Simulation summary

YScAl₂ (space group P4/mmm, #123)
functional: DFT (r2SCAN)
reflectance at a wavelength of 450 nm: 57 %
reflectance at a wavelength of 550 nm: 61 %
reflectance at a wavelength of 633 nm: 61 %
reflectance at a wavelength of 650 nm: 62 %